β-Si3N4 (P63/m), +1.6% biaxial strain in the (11-20) plane, other dimensions held; PBEsol; calculated E_gap 3.9 eV [lab value: unstrained Si3N4 (amorphous): band gap = 5.0 eV (stoichiometric)]
HgMg2SeTe2 (P3m1), under biaxial strain of +1.2% in the (0001) plane; HSE06@PBE; calculated E_gap 1.2 eV